DFT results

According to r2SCAN+rVV10, the band of the symmetric C-H stretch of CH2 bonded to C and Si (mixed with the C-H stretch of CH2 bonded to two C; one mode per cell) at the reacting site after the step Si-H* + Si(nPr)(OMe)3 → Si-Si(nPr)(OMe)2* + MeOH on hydrogen-terminated silicon (100)-(2×1) with one hydrogen atom at each end of every dimer (lateral cell size 1.2 nm²) (remark: the product may have lower forms) has a harmonic wavenumber of 2995 1/cm, an anharmonic frequency (Morse estimate) of 2864 1/cm and a harmonic wavenumber after deuteration (H → D) of 2178 1/cm.
At the rev-vdW-DF2 level, the band of the torsion of CH3 bonded to N (one mode per cell) at the reacting site after the step N-H* + Hf(NEtMe)4 → N-Hf(NEtMe)3* + HNEtMe on NH₂-terminated α-cristobalite SiO₂(101) (4.9 NH₂/nm²) (lateral cell size 1.6 nm²) (remark: such values missed their lab check in r2SCAN+rVV10; one of several forms of this termination; the product may have lower forms) shows a harmonic wavenumber of 293 1/cm.